Computed values

rhombohedral Zr2HfS3Se3 (R3), nanosheet, 1 ML; rVV10; calculated band-gap energy 0.8 eV